First-principles data

We ran rVV10 on ReW₃S₈ in P6̄m2, no. 187 (1.5 GPa) and found that its volume is 18.0 Å³/atom.